DFT-r2SCAN gives the mercury zinc telluride Hg₄ZnTe₅ (R3m) an E_f of -0.3 eV/atom.
DFT-PBE gives intermetallic TaWMo (Fmm2) (remark: doubtful: it includes the strain energy of another functional's geometry) an E_f of -0.1 eV/atom.
PET-OMat-S+D3(BJ) (machine-learned potential) gives BiSbSeTe2 (P2/m) an E_f of -0.3 eV/atom.
MACE-MPA-0 (machine-learned potential) gives intermetallic Hf₂CoAuSn₂ (R3m) an E_f of -0.5 eV/atom.
DFT-PBEsol predicts that SrRbCO₃F (P-6m2) has an E_f of -2.5 eV/atom.
MACE-MPA-0+D3(BJ) (machine-learned potential) predicts that Hf₄TeSe₆S (P3m1) has an E_f of -1.3 eV/atom.
DFT-PBE gives MoSeTe (Cm) (remark: doubtful: it includes the strain energy of another functional's geometry) an E_f of -0.4 eV/atom.
DFT-PBE predicts that CuAlSe2 (Amm2) (remark: doubtful: it includes the strain energy of another functional's geometry) has an E_f of -0.3 eV/atom.
As measured, Ca3As2O8 (R3c) has a formation enthalpy of -3298.7 kJ/mol (single crystal, 298 K). MACE-MPA-0+D3(BJ) (machine-learned potential) gives Ca₃As₂O₈ (R-3m) an E_f of -2.5 eV/atom.
PET-OMat-S (machine-learned potential) predicts that intermetallic TiNbMn₃Fe (Cmc2₁) has an E_f of -0.2 eV/atom.
SevenNet-l3i5 (machine-learned potential) predicts that CoNiSi4 (P4/mmm) has an E_f of -0.4 eV/atom.
DFT-PBE predicts that the gallium aluminum phosphide Ga₅AlP₆ (Pm) has an E_f of -0.5 eV/atom.
PET-OMAD-S (machine-learned potential) predicts that the niobium selenide NbSe₂ (P6₃/mmc) (remark: doubtful: it includes the strain energy of another functional's geometry) has an E_f of -0.9 eV/atom.
DFT-PBEsol predicts that the hafnium titanium vanadium nitride HfTiVN₃ (P3m1) has an E_f of -1.7 eV/atom.
DFT-PBEsol predicts that the sodium lithium zinc telluride NaLiZn₃Te₄ (P-43m) has an E_f of -0.5 eV/atom.
PET-MAD-S 1.6 (machine-learned potential) gives intermetallic Nb₂Mo₃ (C2/m) an E_f of 0.0 eV/atom.
DFT-r2SCAN predicts that BaCaMg8Y2 (P3m1) (remark: doubtful: it includes the strain energy of another functional's geometry) has an E_f of -0.1 eV/atom.
PET-OMAD-S (machine-learned potential) predicts that Pt6Ge2Si (P-6) has an E_f of -0.5 eV/atom.
DFT-r2SCAN gives Ag3In4Sb (Pm) an E_f of 0.0 eV/atom.
DFT (LDA) predicts that a nanosheet of Pt₂SSe₂Te (P3m1) (1 layer) (remark: doubtful: it includes the strain energy of another functional's geometry) has an E_f of -0.3 eV/atom.
DFT-r2SCAN predicts that intermetallic RuRh₃ (Pm-3m) has an E_f of 0.0 eV/atom.
SevenNet-l3i5 (machine-learned potential) predicts that Zr3WTiC5 (R3m) has an E_f of -0.7 eV/atom.
As measured, Li2CO3 (monoclinic, C2/c) has a formation enthalpy of -2.099 eV/atom (298 K). DFT-PBE predicts that Li₂CO₃ (C2/m) (remark: doubtful: it includes the strain energy of another functional's geometry) has an E_f of -1.8 eV/atom.
PET-OMAD-S (machine-learned potential) predicts that the rhenium nitride Re₃N (P-6m2) has an E_f of -0.1 eV/atom.
As measured, MgAl2H8 (P-3m1) has a formation enthalpy of -23.1 kcal/mol. PBE+D3(BJ) gives the magnesium aluminum hydride MgAl₂H₈ (P-3m1) an E_f of 0.0 eV/atom.
DFT-PBEsol gives GaInO₃ II an E_f of -1.8 eV/atom.
rSCAN predicts that Sb₄Se₂STe₃ (Cm) (remark: doubtful: it includes the strain energy of another functional's geometry) has an E_f of 0.1 eV/atom.
LAK predicts that VMoS₂Te₂ (P-6m2) (remark: doubtful: it includes the strain energy of another functional's geometry) has an E_f of -0.5 eV/atom.
DFT (LDA) predicts that the copper silver oxide Cu₃AgO₂ (R-3m) has an E_f of -0.4 eV/atom.
DFT-PBE predicts that SnSi₄CGe₄ (Imm2) has an E_f of 0.2 eV/atom.
PET-OMat-S (machine-learned potential) gives the hafnium zirconium nitride HfZrN₂ (P-6m2) an E_f of -1.8 eV/atom.
DFT-PBE gives Si₅C₃Ge₂ (Cm) an E_f of 0.2 eV/atom.